[r2SCAN+rVV10] Nb2GaC(0001)/InSe(0001) [P-6m2]: shortest interatomic distance across the interface = 2.53 Å, interface dipole potential step ΔV = -0.22 eV
[r2SCAN+rVV10] Nb(110)/hexagonal CdSe(10-10): shortest interatomic distance across the interface = 2.63 Å, interface dipole potential step ΔV = -0.20 eV
[r2SCAN+rVV10] ZrAl3(001)/CaSe(100): shortest interatomic distance across the interface = 2.81 Å, interface dipole potential step ΔV = 1.07 eV
[r2SCAN+rVV10] Fm-3m ThP(100) on Pnma PbCl2(100): shortest interatomic distance across the interface = 2.77 Å, interface dipole potential step ΔV = -1.82 eV
[r2SCAN+rVV10] Ni(100)/BaWO4(001): shortest interatomic distance across the interface = 2.04 Å, interface dipole potential step ΔV = 1.49 eV
[r2SCAN+rVV10] FeP2(101)/ZnGa2O4(100): shortest interatomic distance across the interface = 1.65 Å, interface dipole potential step ΔV = -0.54 eV
[r2SCAN+rVV10] P63/mmc Pt2Si3(0001) on Pmc21 ScAlN2(010) [wurtzite (10-10)]: shortest interatomic distance across the interface = 1.77 Å, interface dipole potential step ΔV = 2.74 eV
[r2SCAN+rVV10] Ga(100)/ZnF2(100): shortest interatomic distance across the interface = 2.46 Å, interface dipole potential step ΔV = -0.33 eV
[r2SCAN+rVV10] Zr3Al3C5(0001)/KMgF3(100): shortest interatomic distance across the interface = 1.89 Å, interface dipole potential step ΔV = 1.68 eV
[r2SCAN+rVV10] Al(110)/InSe(0001) [P-6m2]: shortest interatomic distance across the interface = 2.85 Å, interface dipole potential step ΔV = -0.08 eV
[r2SCAN+rVV10] Ni2Si(001)/AlF3(01-12): shortest interatomic distance across the interface = 1.95 Å, interface dipole potential step ΔV = -1.09 eV
[r2SCAN+rVV10] Fm-3m Pd(100) on F-43m TiPtGe(100): shortest interatomic distance across the interface = 2.50 Å, interface dipole potential step ΔV = 0.73 eV